Simulation summary

With transition-state theory on r²SCAN+rVV10, we obtain for tricarbonyl(trimethylenemethane)ruthenium adsorbed on a full inhibitor layer of 1,2,4-triazole (bound by triazole → C2H2N3* + ½ H2; 5.4 per nm²), less one molecule per cell, on bare Cu(111) (1.48 nm² cell, gas at 10 Pa) (remark: not checked against measurements; the inhibitors move aside, over an unknown barrier; with estimated vibrations) a log10 of the equilibrium fractional coverage by the intact molecule, ignoring reactions (250 °C) of -8.6.